## In2Ga3As3Sb2 (Imm2), (100) surface plane, 8.5 Å thick film
DFT-LDA results
remark: doubtful: it includes the strain energy of another functional's geometry
surface energy γ: 0.59 J/m²

## CaRu6P4 (P-6m2), neutral V_Ru center (4-fold site), 33-atom host supercell, chemical potentials taken from the elemental phases
DFT (PBEsol) results
E_f: 1.07 eV